{"formula": "4H-silicon carbide", "case": "silicon-site magnesium (Mg(Si)), 4H polytype, quasi-cubic (k) Si site, charge -2, no free-carrier scattering, 1e20 defects/cm³, averaged over directions", "xc": "HSE06 (partly with r2SCAN force constants) + T-matrix and Boltzmann transport", "remark": "the same calculation in r2SCAN missed its lab check on dopants that give free carriers; the defect's scattering is probably a little low", "κL reduction at 300 K [%]": 32, "added lattice thermal resistivity Δ(1/κL) at 300 K [m K/kW]": 1.0}